First-principles data

| Compound | Space group | Case | Method | Remark | Result |
|---|---|---|---|---|---|
| Si(111), with one H on each top Si atom | - | ordered monolayer of the alkene C4H8 (Si-H* + R-CH=CH2 → Si-CH2CH2R*, R = ethyl) | optB88-vdW on rev-vdW-DF2 geometries | this kind of calculation missed its lab check | molecular areal density of lowest energy per molecule (candidates 3.13, 3.91 and 5.21) 3.91 molecules/nm² |
| P–Bi pair (neutral atoms, isolated) | - | lowest electronic state found, relative to the separated-atom limit | scalar-relativistic ωB97M-V | not checked against measurements; lacks spin-orbit coupling, which matters here | pair potential V(r) at r = 1 Å 154.2 eV; pair potential V(r) at r = 1.1 Å 101.3 eV; pair potential V(r) at r = 1.2 Å 67.33 eV; pair potential V(r) at r = 1.3 Å 44.55 eV; pair potential V(r) at r = 1.4 Å 28.84 eV; pair potential V(r) at r = 1.5 Å 17.87 eV |
| PtCl3⁻ formation by electron attachment to gas-phase PtCl4 with loss of a neutral chlorine atom | - | - | B2GP-PLYP-D3(BJ)//ωB97X-D3(BJ) | not checked against measurements | thermochemical reaction threshold ΔE(0 K) -2.20 eV |
| LaMo6S8 (lanthanum molybdenum sulfide) | R-3, No. 148 | at the r2SCAN equilibrium geometry | r2SCAN + spin-orbit coupling + Boltzmann transport with a constant mean free path | the same calculation in r2SCAN missed its lab check; so anisotropic that a polycrystal's value can lie far from the mean | low-field Hall coefficient R0 for H ∥ a at T = 295 K 8.48 ×10⁻¹⁰ m³/C; 295 K low-field ordinary Hall coefficient (B along c, electrons negative, holes positive) 25.5 ×10⁻¹⁰ m³/C; low-field ordinary Hall constant at 295 K, averaged over field directions (positive if hole-like) 14.2 ×10⁻¹⁰ m³/C |
| the fcc Ir(111) / 2 atomic planes of hcp Ru(0001) / fcc Ir(111) junction | - | listed from the bottom up, strained by up to 0.4%, close-packed rows parallel, the two leads aligned | PBEsol + spin-orbit coupling + Landauer transport | the same calculation in r2SCAN missed its lab check on sharp joins of pure metals; an idealized interface | specific resistance 0.348 fΩ m²; mean electron reflection probability 38.8 %; Landauer G/A 1.116 ×10¹⁵ S/m² |
| amorphous ternary oxide containing indium and zinc in a mole ratio of 1 to 5 | - | O atom (bonded to 4 Zn; 2.90 Å from the defect) at an O vacancy (charge 0; the missing O was bonded to 1 In and 3 Zn; nearest metals Zn at 1.6 Å, Zn at 1.7 Å, In at 2.2 Å, Zn at 2.6 Å and Zn at 3.1 Å) | LAK on r2SCAN geometries | such values missed their lab check; a learned potential made the glass | NQCC C_Q for ¹⁷O -2.05 MHz |
| ZB GaN containing 4.17% gadolinium (cation basis) | - | stress-free, Ga46Gd2N48 SQS supercell, one configuration | DFT (r2SCAN) | not checked against measurements | energy relative to the wurtzite phase 20.1 meV per formula unit |
| intermetallic PtAl | P2_13, No. 198 | free-standing (100) slab, 0.49 nm thick,, 4 atomic layers, both surfaces Al/Pt-terminated and cut 0.92 Å above the next Al/Pt plane, T = 300 K, transport along the lower-conductivity in-plane <100> direction | PBEsol on rescaled r2SCAN geometries | not checked against measurements | conductance per unit width in the ballistic limit (Fermi energy shifted by -0.2 eV) 4.54 G₀/nm; conductance per unit width in the ballistic limit (Fermi energy shifted by -0.1 eV) 4.87 G₀/nm; conductance per unit width in the ballistic limit (Fermi energy shifted by +0.1 eV) 4.18 G₀/nm; conductance per unit width in the ballistic limit (Fermi energy shifted by +0.2 eV) 4.29 G₀/nm |
| V_O near the a-SiO2/a-InGaZnO4 interface | - | 2.2 Å from interface 2 in a-InGaZnO4, coordinated by 1 Ga and 2 Zn | hybrid DFT (HSE06) | one site in one model; one charge is only metastable; the glass itself may hold the carrier; the defect moves or rebonds away from this site; not converged with the cell's size; an unsure charge correction; a lower structure may be missing; this method missed its lab check; includes rebonding | vertical charge transition level above the VBM of amorphous InGaZnO4 (charge +1 → +2) 0.59 eV; mass-weighted atomic displacement on charge capture or emission, ΔQ (+2/+1) 39.2 amu^½ Å |
| AlHCl* → AlH* + Cl* on Al/Sc-terminated Al3Sc(111) | - | - | harmonic transition-state theory on RPBE//rev-vdW-DF2 | - | log10 of the forward rate coefficient in s⁻¹ at 200 °C 9.2; log10 of the forward rate coefficient in s⁻¹ at 300 °C 9.9; log10 of the forward rate coefficient in s⁻¹ at 400 °C 10.3; log10 kb (s⁻¹ per site, unit coverages) at 300 °C 11.6 |
| [FeF(OH)(H2O)4]⁺ cation in water | - | octahedral sextet, five unpaired electrons | ωB97M-V/SMD//B3LYP-D4 with no outer waters | - | Wiberg bond order of the Fe–F bond 0.43; WBI(Fe–OH) 0.64; min. Fe–O(aqua) Wiberg bond order (WBO) 0.16; maximum Fe–OH₂ Wiberg bond index 0.20 |
| intermetallic Al2Ti | Cmmm, No. 65 | Va(Ti) center, a < b setting | RPBE + defect scattering theory | not checked against measurements | Δρ0,avg/c in the dilute limit 48.1 μΩ cm per at.% |